DFT results

Formula  Space group  System  Theory  Result  experiment
PdZrSe₂  P2₁/c, No. 14  -  r2SCAN+rVV10  NN Pd–Se separation 2.50 Å; NN Zr–Se separation 2.66 Å  -
Na₂Ca₃PaSe₆  C2/m, No. 12  -  r2SCAN+rVV10  m_e* (DOS) 3.6 m_0; effective DOS N_c (T = 300 K) 1.7e+20 cm^-3; gap to the next-higher conduction band in the same spin channel 0.03 eV; energy distance to the bottom of the conduction band of opposite spin 0.16 eV; density of states effective mass of holes 17 m_0; effective density of states for holes at T = 300 K 1.7e+21 cm^-3  -
Cs₂MgVCl₆  P3̄m1, No. 164  -  r2SCAN+U+rVV10  E_above_hull 6 meV/atom; mass density 3.38 g/cm3  -
BaYCuTeSe₂  Cmcm, No. 63  -  r2SCAN+rVV10  number of electrons in occupied 5p states per Ba atom 6.0; occupied Ba 5p band centre relative to the VBM -13.48 eV; number of electrons in occupied 4d states per Y atom 1.9; number of electrons in occupied 3d states per Cu atom 9.8; occupied Cu 3d band centre relative to the VBM -2.14 eV; number of electrons in occupied 5s states per Te atom 1.7  -
SrAu₃Si  P4/nmm, No. 129  -  r2SCAN  shear modulus μ 26.9 GPa; E-modulus 73.3 GPa; Poisson ratio 0.36; mass density 11 g/cm3; hydrostatic bulk modulus 86.8 GPa; universal anisotropy index (5G_V/G_R + K_V/K_R − 6) 1.1  -
CaIrGaAl  C2/m, No. 12  -  r2SCAN  volume per atom 20 Å³ per atom  -
YPd₈Ag₂  C2/m, No. 12  -  r2SCAN  intensity reflection coefficient at 450 nm 56 %; intensity reflection coefficient at 550 nm 59 %; intensity reflection coefficient at 633 nm 59 %; intensity reflection coefficient at 650 nm 59 %  -
CsH₂  C2/m, No. 12  -  r2SCAN  ΔE(VB1–VB2) 0.03 eV  -
Sc5Pd9Si7  P-6  -  r2SCAN  real dielectric function ε_1(633 nm) 0.46; imaginary relative permittivity (2nk) at 633 nm 22  -
Ti₂PdSn  I4/mmm, No. 139  -  r2SCAN  NN Pd–Sn separation 2.85 Å; Ti–Ti nearest-neighbor distance 2.85 Å  -
CeReH₉  P6₃/mmc, No. 194  -  r2SCAN  interband imaginary permittivity ε″ at 0.5 eV 5.8; interband imaginary permittivity ε″ at 0.75 eV 12; interband imaginary permittivity ε″ at 1 eV 5.3; interband imaginary permittivity ε″ at 1.25 eV 5.3; interband imaginary permittivity ε″ at 1.5 eV 3.6; interband imaginary permittivity ε″ at 2 eV 1.3  -
Sb₄O₄(SO₄)(OH)₂  Pca2₁, No. 29  -  r2SCAN shifted to the HSE06 gap  refractive index extrapolated to infinite wavelength 1.93; electronic part of the relative permittivity (ε_el) 3.72; 589 nm refractive index 1.98; optical birefringence (λ → ∞) 0.080; optical birefringence at 589 nm 0.092; Abbe number (ν_d) 27  -
RhInGa3  P1  -  r2SCAN  bare intraband plasma frequency ħω_p 4.00 eV; lowest principal unscreened plasma frequency 2.79 eV; energy of the lowest-lying plasmon 13.93 eV; negative of the ratio of the real to the imaginary part of the permittivity at 633 nm 0.22; α_s (opaque sample) 37 %; luminous transmittance T_lum for a 10 nm thin film 20 %  -
Sr₂(O₂)Br₃  C2/m, No. 12  -  r2SCAN+rVV10  net magnetic moment μ 0.0 Bohr magnetons per atom  -
Ca₂TiIr₄Ge₃  P4̄m2, No. 115  -  r2SCAN  bare intraband plasma frequency ħω_p 3.09 eV; lowest principal unscreened plasma frequency 1.70 eV; energy of the lowest-lying plasmon 15.91 eV; α_s (opaque sample) 49 %; luminous transmittance T_lum for a 10 nm thin film 31 %; width of the photon-energy range with hyperbolic dispersion 0.00 eV  -
HfZr₂PdCu₂Al₃  Amm2, No. 38  -  r2SCAN  E_f -0.6 eV atom⁻¹  -
AuAlTe₂  Pccm, No. 49  -  r2SCAN+rVV10  m_e* 0.34 m_0  -
BaRhSbO₆  P312, No. 149  -  r2SCAN  spacing between the uppermost valence band and the next one of like spin 0.40 eV  -
La5Ge3  P63/mcm  -  r2SCAN  net magnetic moment μ 0.3 Bohr magnetons per atom  -
silver pyrosilicate  P2/c, No. 13  -  r2SCAN  shear modulus μ 17.8 GPa; E-modulus 49.9 GPa; Poisson ratio 0.40; mass density 6.72 g/cm3; hydrostatic bulk modulus 81.6 GPa; universal anisotropy index (5G_V/G_R + K_V/K_R − 6) 0.94  density = 6.58 g/cm³ (monoclinic, single crystal)
Hf₅Ru₄Ir  P4/mmm, No. 123  -  r2SCAN  intensity reflection coefficient at 450 nm 44 %; intensity reflection coefficient at 550 nm 46 %; intensity reflection coefficient at 633 nm 51 %; intensity reflection coefficient at 650 nm 52 %  -
Ag2FeNpO6  C2/m  -  r2SCAN+U  average QTAIM atomic volume of Ag 16.6 Å³; average QTAIM atomic volume of Fe 7.5 Å³; average QTAIM atomic volume of Np 12.9 Å³; average QTAIM atomic volume of O 11.6 Å³  -
LaNd₃O₆  R3̄, No. 148  -  r2SCAN  in-plane electron effective mass m*_ab 0.53 m_0; electron mass parallel to the c-axis 0.45 m_0  -
Er2Rh3Ge  R-3m  -  r2SCAN  electronic DOS at the Fermi energy 0.52 per eV per atom  -
Mg₃Ag₁₃  P4mm, No. 99  -  r2SCAN  volume-normalized absorption cross section of a small nanosphere in water (400–700 nm) 34 μm²/μm³; volume-normalized absorption cross section of a small nanosphere in water (700–1350 nm) 0.59 μm²/μm³  -
SrV₄O₁₀  Cm, No. 8  -  r2SCAN+U shifted to the HSE06 gap  n_b(589 nm) 2.26; refractive index (589 nm, nearly ⊥ ab plane) 2.31; refractive index at 589 nm for light polarized at 7° to a 3.32  -
HfTi₂Te₄  C2/m, No. 12  -  r2SCAN+rVV10  volume per atom 25 Å³ per atom  -
EuPt₂InSi  P4/nmm, No. 129  -  r2SCAN  electric field gradient V_zz at Eu 7.55 ×10²¹ V/m²; asymmetry parameter of the electric field gradient at Eu 0.00; Eu quadrupolar coupling magnitude 165 MHz; highest Eu NQR frequency 49.5 MHz; electric field gradient V_zz at In -6.82 ×10²¹ V/m²; asymmetry parameter of the electric field gradient at In 0.05  -
Th₈In  I4/mmm, No. 139  -  r2SCAN  intensity reflection coefficient at 450 nm 78 %; intensity reflection coefficient at 550 nm 77 %; intensity reflection coefficient at 633 nm 77 %; intensity reflection coefficient at 650 nm 77 %  -
Sr₂RhIrSn₄  Amm2, No. 38  119Sn nuclear gamma resonance (NGR) spectrum  r2SCAN  average isomer shift relative to CaSnO₃ or SnO₂ 1.89 mm/s  -
Cu₅Ga₄  P1̄, No. 2  -  r2SCAN  CIE L* 89; CIE 1976 a* coordinate 0.00; colour coordinate b* 4; C* 4  -
Fe₄Ir₂AlSi  P4̄m2, No. 115  -  r2SCAN  interband imaginary permittivity ε″ at 0.5 eV 35; interband imaginary permittivity ε″ at 0.75 eV 19; interband imaginary permittivity ε″ at 1 eV 18; interband imaginary permittivity ε″ at 1.25 eV 21; interband imaginary permittivity ε″ at 1.5 eV 19; interband imaginary permittivity ε″ at 2 eV 32  -